Q: What does rev-vdW-DF2 give for PAt3 (space group R-3)?
A: The hole conductivity effective mass (directional harmonic mean) is 0.680 m_0.